Computed values

Formula & Space group & Case & Theory & Directional harmonic mean hole mass ⟨1/m$_{h}$*⟩⁻¹ [m_0] \\
\hline
CaCdMg$_{2}$Se$_{4}$ & Cm & constrained to the Mg$_{2}$CdCaS$_{4}$ lattice & GGA-PBEsol & 0.477 \\